First-principles data

Compound	Symmetry	System	Functional	Remark	Result
Cr₈N	P4₂/mnm, no. 136	-	PBEsol	doubtful: the cells may be in different spin or electronic states, so their differences needn't come from the stated change	DOS within ~0.4 eV of EF 0.984 states/eV per atom
Zr₂Nb₃Fe	R-3m, no. 166	-	WC	-	DOS within ~0.4 eV of EF 0.953 states/eV per atom
Zr₂Si	I4/mcm, no. 140	-	r2SCAN	-	DOS within ~0.4 eV of EF 0.524 states/eV per atom
Sc₄Pt₂PdCu	R-3m, no. 166	Ag_Pt, 1 in 8	HSE12s	-	DOS within ~0.4 eV of EF 0.483 states/eV per atom
Fe₂Co₃Ni₃	P-4m2, no. 115	Mo_Fe (next to 8 Co and 4 Ni), 1 in 8	r²SCAN+rVV10	-	DOS within ~0.4 eV of EF 0.661 states/eV per atom; spin polarization ratio near the Fermi energy -47.51 %; cell spin magnetic moment 46.99 μB; highest spin moment of any atom 3.075 μB
C15 NbCo₂	-	-	vdW-DF3-opt2	-	DOS within ~0.4 eV of EF 1.528 states/eV per atom
fluorite-type PtSn2	Fm-3m	Au substituting for Pt, 1 in 8	PBEsol	-	DOS within ~0.4 eV of EF 0.391 states/eV per atom
BaHg2	Imma	-	OFR2	-	DOS within ~0.4 eV of EF 0.735 states/eV per atom
Sc₂Hf₂Ir₃	R-3m, no. 166	Pd_Ir (11-fold site), 1 in 21	r²SCAN+D3(BJ)-ATM+SOC	-	DOS within ~0.4 eV of EF 0.333 states/eV per atom
ordered ZrS₀.₅Se₁.₂₅Te₀.₂₅	P3m1, no. 156	-	PBEsol	-	DOS within ~0.4 eV of EF 0.238 states/eV per atom
ordered CaZn₂In₀.₅Ga₁.₅	P-4m2, no. 115	-	LDA	-	DOS within ~0.4 eV of EF 0.336 states/eV per atom
RuCoCu₂	P4/mmm, no. 123	Ag_Ru, 1 in 9	r2SCAN	-	DOS within ~0.4 eV of EF 0.740 states/eV per atom; spin polarization ratio near the Fermi energy -16.44 %; highest spin moment of any atom 2.030 μB